DFT results

[LDA] MgGePN (space group I2_12_12_1): electron band mass = 0.14 m_e
[LDA] Ga6In2Se7S (space group P3m1): electron band mass = 0.11 m_e
[rev-vdW-DF2+U] YAsV2O8 (space group I-4m2): electron band mass = 1.97 m_e
[BLYP] NaKRbSb (space group P6_3mc): electron band mass = 0.11 m_e
[PBEsol] NaAgCaPbCl6 (space group R3): electron band mass = 1.30 m_e
[WC] K2CdSnS3Se (space group Cm): electron band mass = 0.26 m_e
[rev-vdW-DF2] K4H4TeS3 (space group P1): electron band mass = 0.36 m_e
[r2SCAN] In4TlCl2Br3 (space group C2/m) (remark: doubtful): electron band mass = 0.30 m_e
[PBEsol] AgLuSrSe3 (space group C2/m): electron band mass = 0.36 m_e
[HSE06] GaZn3ScS6 (space group R3m): electron band mass = 0.31 m_e
[WC] GaPO2S2 (space group P1): electron band mass = 1.00 m_e
[r2SCAN] Sn2ZrHfS8 (space group C2/m): electron band mass = 0.25 m_e